| crystal | symmetry | theory | remark | direct absorption onset at α = 1 μm⁻¹ [eV] | theoretical onset energy in excess of the band gap Eg [eV] | direct absorption onset at α = 10 μm⁻¹ [eV] | direct absorption coefficient at 589 nm [per μm] | theoretical maximum power conversion efficiency of a 0.5 μm thick solar cell from direct absorption [%] |
|---|---|---|---|---|---|---|---|---|
| Cs2KErF6 | I4/m | r2SCAN shifted to the HSE06 gap | 4f levels left out | 8.89 | 0.09 | 9.79 | 0.00 | 0.0 |
| C13H15NO4S | P21 | r2SCAN+rVV10 shifted to the HSE06 gap | - | 4.52 | 0.08 | 4.77 | 0.00 | 0.0 |
| C18H14OS2 | P-1 | r2SCAN+rVV10 shifted to the HSE06 gap | - | 3.27 | 0.04 | 3.27 | 0.00 | 2.0 |
| HfP2O7 | P-1 | r2SCAN shifted to the HSE06 gap | - | 7.50 | 0.19 | 7.60 | 0.00 | 0.0 |
| Fr2NiO2 | I4/mmm | r2SCAN+U+rVV10 shifted to the HSE06 gap | - | 4.25 | 0.07 | 4.31 | 0.00 | 0.0 |
| magnesium metastannate (MgSnO3) | I4/mcm | r2SCAN shifted to the HSE06 gap | - | 3.58 | 0.29 | 5.04 | 0.00 | 0.8 |
| MgNiO2 | R-3m | r2SCAN+U shifted to the HSE06 gap | - | 5.32 | 0.18 | 5.45 | 0.00 | 0.0 |
| LuNiF6 | C2/m | r2SCAN+U shifted to the HSE06 gap | - | 3.05 | 0.28 | 3.27 | 0.00 | 3.7 |
| Ba3Zn3(TeO6)(PO4)2 | P321 | r2SCAN shifted to the HSE06 gap | - | 5.67 | 0.68 | 6.07 | 0.00 | 0.0 |
| NaLiZnF4 | Cmcm | r2SCAN shifted to the HSE06 gap | - | 7.35 | 0.03 | 7.90 | 0.00 | 0.0 |
| C9H17NO6 | P21 | r2SCAN+rVV10 shifted to the HSE06 gap | - | 6.51 | 0.01 | 6.86 | 0.00 | 0.0 |
| PtInF7 | P21/c | r2SCAN shifted to the HSE06 gap | - | 4.07 | 0.26 | 5.01 | 0.00 | 0.0 |
| Gd(TeO3)F | P21/m | r2SCAN shifted to the HSE06 gap | - | 4.60 | 0.12 | 5.46 | 0.00 | 0.0 |
| CsFeF3 | Cmmm | r2SCAN+U shifted to the HSE06 gap | - | 6.22 | 2.04 | 6.30 | 0.00 | 0.0 |